HISS predicts that vanadium on the Au site in yuanjiangite (SnAu) (on 1 of 16 sublattice sites) has a spin polarisation in the vicinity of the Fermi level of -2.47 % and a largest local magnetic moment (spin contribution) of 2.861 Bohr magnetons. MGGAC gives Ni on the Zn site (NiZn) in ZnFeLa2C (P4/mmm) (on 1 of 6 sublattice sites) a spin polarisation in the vicinity of the Fermi level of -2.99 % and a largest local magnetic moment (spin contribution) of 2.235 Bohr magnetons. PBEsol gives Ni on the Co site (NiCo) in CoFe2 (P-6m2) (x_Ni = 25%) a spin polarisation in the vicinity of the Fermi level of 8.10 % and a largest local magnetic moment (spin contribution) of 1.948 Bohr magnetons. r2SCAN gives Eu on the Sr site (EuSr) (14-fold site) in Bi3Sr5 (P63/mcm) (on 1 of 20 sublattice sites) a spin polarisation in the vicinity of the Fermi level of 42.84 % and a largest local magnetic moment (spin contribution) of 7.018 Bohr magnetons. PBEsol predicts that the (0001) surface of CrIr3 (P63/mmc) (8.5 Å film) has a spin polarisation in the vicinity of the Fermi level of 11.54 % and a largest local magnetic moment (spin contribution) of 1.795 Bohr magnetons. HSE06 gives Ti on the Ru site (TiRu) (site 2 of 2) in 6H-RuBaO3 (on 1 of 6 sublattice sites) a spin polarisation in the vicinity of the Fermi level of -95.63 %, a total spin moment ms of the cell of 4 Bohr magnetons and a largest local magnetic moment (spin contribution) of 1.710 Bohr magnetons. HISS gives C on the N site (C(N)) in PdVZr2N (P4/mmm) (on 1 of 6 sublattice sites) a spin polarisation in the vicinity of the Fermi level of -7.83 % and a largest local magnetic moment (spin contribution) of 2.053 Bohr magnetons. PBEsol predicts that neutral Cu on the Ni site (CuNi) in CuNi (P63/mmc) (supercell of 36 atoms) has a spin polarisation in the vicinity of the Fermi level of -16.00 % and a largest local magnetic moment (spin contribution) of 0.216 Bohr magnetons. vdW-DF gives the L10 NiFe (110) surface (P4/mmm) (10.5 Å thin film) (remark: doubtful) a spin polarisation in the vicinity of the Fermi level of -56.38 %. r2SCAN+D3(BJ) gives P on the O site (PO) in CoSr2O2Br2 (I4/mmm) (on 1 of 10 sublattice sites) a spin polarisation in the vicinity of the Fermi level of -43.06 %, a total spin moment ms of the cell of 14 Bohr magnetons and a largest local magnetic moment (spin contribution) of 2.495 Bohr magnetons. PBEsol gives Mo on the Hf site (MoHf) (site 1 of 2) in Hf4CaS8 (R-3m) (on 1 of 8 sublattice sites) a spin polarisation in the vicinity of the Fermi level of 0.16 %. r2SCAN+D3(BJ) gives P on the S site (P(S)) (site 4 of 4) in VWTa2S8 (P-6m2) (on 1 of 24 sublattice sites) (remark: doubtful) a spin polarisation in the vicinity of the Fermi level of -4.39 % and a total spin moment ms of the cell of 3.787 Bohr magnetons.